Calculated properties

ScPd5Si (P4/mmm) was studied in DFT-r2SCAN, where its K0 equals 170 GPa. Within r²SCAN+rVV10, triclinic C14H14O4 (P-1, #2) is found to have a Bader volume averaged over C sites of 9.2 Å³, a Bader volume averaged over H sites of 5.8 Å³ and a Bader volume averaged over O sites of 15.7 Å³.